Formula  Space group  Theory  Remark  Debye velocity v_D [km/s]  Maximum speed of sound in any direction [km/s]  Speed of the slowest acoustic mode in its slowest direction [km/s]  Polycrystalline acoustic impedance [MRayl]  Cahill–Watson–Pohl κ_L,min at room temperature [W/m·K]
SnGe2O6  #15  r2SCAN meta-GGA  -  3.51  5.76  2.82  26.9  1.02
Zr15WO32  I-42m  r2SCAN meta-GGA  -  3.56  8.63  2.24  42.4  1.22
Ruddlesden–Popper Sr3Sn2O7  #36  r2SCAN meta-GGA  -  3.69  6.32  2.80  36.6  1.04
stannite-type Cu2HgSiTe4  -  r²SCAN+rVV10  -  2.12  3.94  1.47  24.1  0.44
CuZn15Sn16Sb32  #81  r2SCAN meta-GGA  metallic, and in good metals electrons carry most of the heat  2.29  3.99  1.67  21.3  0.43
Hg4CdSe4S  #119  r²SCAN+rVV10  -  1.45  3.28  0.94  23.0  0.33
Ca2SiB2O7  #113  r2SCAN meta-GGA  -  5.90  9.88  4.88  30.5  1.60
In8BiAs7  #216  r²SCAN+rVV10  metallic, and in good metals electrons carry most of the heat  2.33  4.18  1.69  23.1  0.46
Mg8Sn8Sb15P  #5  r2SCAN meta-GGA  -  2.25  4.05  1.62  17.4  0.40
Sc3Rh3SiP2  #189  r2SCAN meta-GGA  metallic, and in good metals electrons carry most of the heat  3.94  6.80  2.98  42.7  1.05
Ag16ZnBe7Ge8S32  #82  r2SCAN meta-GGA  -  2.44  5.07  1.78  21.1  0.64
calcite-type GaBO3  R-3c  r²SCAN+rVV10  -  5.38  9.69  4.25  43.7  1.68
monoclinic ZnWO4  -  r2SCAN meta-GGA  -  2.97  6.25  1.85  43.3  1.06
K2TeS3  #14  r²SCAN+rVV10  -  1.96  3.72  1.40  8.6  0.37
Sr2Hf3O8  #12  r²SCAN+rVV10  -  2.96  5.83  1.98  36.9  0.87
CrAl15Sb12As4  R3m  r²SCAN+rVV10  -  2.80  5.30  1.94  20.1  0.57